Calculations on F₂O₃Rb₆Te₂ (R3m) with an optimally tuned hybrid (PBE-based) yield a tuned short-range exact-exchange admixture of 39.6 % and a Wannier function spread (tuning orbital) of 3.72 Å².

With an optimally tuned hybrid (PBE-based), we obtain for ISbSe (Pnma) a tuned short-range exact-exchange admixture of 32.8 % and a Wannier function spread (tuning orbital) of 2.94 Å².

With an optimally tuned hybrid (PBE-based), we obtain for RbNa3TiS4 (R3m) a tuned short-range exact-exchange admixture of 37.2 % and a Wannier function spread (tuning orbital) of 7.00 Å².

With an optimally tuned hybrid (PBE-based), we obtain for AsCsSe₂ (Cm) a tuned short-range exact-exchange admixture of 35.3 % and a Wannier function spread (tuning orbital) of 4.91 Å².

Calculations on CdHNaO₂ (Cmcm) with an optimally tuned hybrid (PBE-based) yield a tuned short-range exact-exchange admixture of 20.2 % and a Wannier function spread (tuning orbital) of 1.72 Å².

Calculations on F₇GaHg₃O (P3m1) with an optimally tuned hybrid (PBE-based) yield a tuned short-range exact-exchange admixture of 16.8 % and a Wannier function spread (tuning orbital) of 1.26 Å².

Calculations on CsInSBr2 (Pnma) with an optimally tuned hybrid (PBE-based) yield a tuned short-range exact-exchange admixture of 29.6 % and a Wannier function spread (tuning orbital) of 2.12 Å².

Calculations on As₂Au₃Rb₃ (R3̄m) with an optimally tuned hybrid (PBE-based) yield a tuned short-range exact-exchange admixture of 24.4 % and a Wannier function spread (tuning orbital) of 3.96 Å².

With an optimally tuned hybrid (PBE-based), we obtain for β-Mg3As2 (P-3m1) a tuned short-range exact-exchange admixture of 28.2 % and a Wannier function spread (tuning orbital) of 3.32 Å².

Calculations on LiSrP (Pnma) with an optimally tuned hybrid (PBE-based) yield a tuned short-range exact-exchange admixture of 26.8 % and a Wannier function spread (tuning orbital) of 3.26 Å².

With an optimally tuned hybrid (PBE-based), we obtain for cubic Br₃CsPb (Pm3̄m) a tuned short-range exact-exchange admixture of 44.1 % and a Wannier function spread (tuning orbital) of 1.89 Å².

Calculations on O₄Ra₂Sn (I4/mmm) with an optimally tuned hybrid (PBE-based) yield a tuned short-range exact-exchange admixture of 23.4 % and a Wannier function spread (tuning orbital) of 1.59 Å².

With an optimally tuned hybrid (PBE-based), we obtain for CdSiP2 (Pna21) a tuned short-range exact-exchange admixture of 23.9 % and a Wannier function spread (tuning orbital) of 3.06 Å².

With an optimally tuned hybrid (PBE-based), we obtain for O₃Rb₂Sn₂ (R3̄m) a tuned short-range exact-exchange admixture of 39.9 % and a Wannier function spread (tuning orbital) of 4.11 Å².

Calculations on sillenite-type Bi₁₂O₂₀Ti with an optimally tuned hybrid (PBE-based) yield a tuned short-range exact-exchange admixture of 18.5 % and a Wannier function spread (tuning orbital) of 1.56 Å².

With an optimally tuned hybrid (PBE-based), we obtain for CdRh2O4 (Fd-3m) a tuned short-range exact-exchange admixture of 15.9 % and a Wannier function spread (tuning orbital) of 0.88 Å².